Calculated properties

With r²SCAN, we obtain for monoclinic Cs2Y2Hg2Se3S3 (space group Cm) an E_mix (ref. CsYHgSe3 and CsYHgS3, both Cmcm) of 7.227 meV/atom.